With r2SCAN+rVV10 shifted to the HSE06 gap, we obtain for CaGaNpCl₆ (calcium gallium neptunium chloride) (P3̄1c) an optical absorption edge at 1 μm⁻¹ (direct transitions only) of 4.76 eV, a calculated absorption onset energy minus bandgap of 0.90 eV, an optical absorption edge at 10 μm⁻¹ (direct transitions only) of 4.91 eV, a direct absorption coefficient at 589 nm of 0.00 per μm and an ideal solar cell efficiency for a 0.5 μm thick absorber with direct absorption only of 0.1 %.

With r2SCAN meta-GGA, we obtain for TaW intermetallic (Fd3̄m) a C11 of 382 GPa, a C12 of 198 GPa and a C44 of 65.9 GPa.

With r2SCAN meta-GGA, we obtain for Zr4GaAsN2 (P-6m2) an imaginary part of the interband dielectric function at 0.5 eV of 56, an imaginary part of the interband dielectric function at 0.75 eV of 43, an imaginary part of the interband dielectric function at 1 eV of 35, an imaginary part of the interband dielectric function at 1.25 eV of 26, an imaginary part of the interband dielectric function at 1.5 eV of 24 and an imaginary part of the interband dielectric function at 2 eV of 21.

With r2SCAN meta-GGA, we obtain for the 119Sn Mössbauer effect in Au₃Ga₂Sn intermetallic (Pmma) a Sn IS vs. CaSnO₃ or SnO₂ of 2.69 mm/s, a QS(Sn) of -0.61 mm/s, a Sn-site V_zz of 7.28 ×10²¹ V/m² and an EFG asymmetry (Sn) of 0.24.

With r2SCAN meta-GGA, we obtain for HfZr₇ intermetallic (Immm) an average Bader charge of Hf of 0.20 e and an average Bader charge of Zr of -0.03 e.

Calculations on FrGdMo2O8 (P-3m1) with r2SCAN+U yield a volume of 22.4 Å^3/atom.

Calculations on CaC2 (I4/mmm) with r2SCAN meta-GGA yield an electron effective mass of 0.46 m0.

Calculations on K₃YU₂S₆ (potassium yttrium uranium sulfide) (C2/m) with HSE06 hybrid DFT yield a calculated VBM–CBM gap of 0.70 eV.

Calculations on NaHg₂InBr₄ (sodium mercury indium bromide) (P1) with r2SCAN + SOC yield a valence-band spin-splitting energy of 4 meV and a SOC-induced conduction-band spin splitting of 0.00 meV.

Calculations on CaAg₂In intermetallic (P6₃/mmc) with r2SCAN meta-GGA yield an incompressibility of 60 GPa.

Calculations on Ti6GaSn (Pm-3) with r2SCAN meta-GGA yield a perceptual lightness L* of 80, an a* of -2, a CIE b* of 3 and a chroma (C*_ab) of 4.

Calculations on MgPt₂Zn₅ intermetallic (Immm) with r2SCAN meta-GGA yield a real permittivity ε′ at 633 nm of -12 and an ε_2 at 633 nm of 14.

Calculations on Mn₄Nb₂O₉ (manganese niobium oxide) (P3̄c1) with r2SCAN+U yield a C11 of 251 GPa, a C12 of 137 GPa, a C13 of 98.6 GPa, a C33 of 231 GPa, a C44 of 43.9 GPa and a C14 of 9.7 GPa.

Calculations on YHf₂N₃ (yttrium hafnium nitride) (Immm) with r2SCAN meta-GGA yield an unscreened Drude plasma frequency ħω_p of 7.13 eV, a minimum Drude plasma frequency over polarization directions of 6.78 eV, a lowest-energy plasmon of 2.83 eV, a photon-energy span of the clear window above the plasmon of 0.27 eV, a plasmonic FOM (−Re ε/Im ε) at 633 nm of 7.4 and a fraction of incident sunlight absorbed by an opaque specimen of 18 %.

Calculations on Na₃CrH₆ (sodium chromium hydride) (R3̄) with r2SCAN meta-GGA yield a m(Cr) of 2.10 μ_B.

With r2SCAN meta-GGA, we obtain for Ca₃Ag₈Zn₃ intermetallic (Immm) an imaginary part of the interband dielectric function at 3 eV of 3.1 and an imaginary part of the interband dielectric function at 5 eV of 3.8.

Calculations on CaPuF₆ (calcium plutonium fluoride) (R3̄m) with r2SCAN+U yield a volume of 21.5 Å^3/atom.

Calculations on K3CrO4 (Fmm2) with r2SCAN+U yield a density-of-states mass of conduction electrons of 7.3 m0, a N_C (300 K) of 4.9e+20 cm⁻³, an energy offset of the next same-spin conduction band of 0.85 eV, a hole effective mass m_h* of 13 m0, a m*_DOS,h of 11 m0 and a N_V (300 K) of 9.1e+20 cm⁻³.

Calculations on NiTlSO₄ (P2₁/m) with HSE06 hybrid DFT yield a size of the largest magnetic moment inside any nickel atomic sphere of 1.06 μ_B.

With r2SCAN meta-GGA, we obtain for BaCoUS₃ (barium cobalt uranium sulfide) (Cmcm) a net spin moment of 0.17 μB per atom.

With r2SCAN+rVV10, we obtain for BaCa2Te3 (P-3m1) a heat of formation of -1.96 eV/atom.

Calculations on ScMo2B2 (P4/mbm) with r2SCAN meta-GGA yield a ρλ along the worst axis of 18.4 ×10⁻¹⁶ Ω m².

Calculations on LiTl₂VBr₆ (lithium thallium vanadium bromide) (P1̄) with r2SCAN+U+rVV10 yield a splitting between the top valence band and the next same-spin band of 0.02 eV.

With r2SCAN meta-GGA, we obtain for Sc₄AsPTe₂ (P2/m) a λ at the reflectance dip of 470 nm and a reflectivity at the dip of 31 %.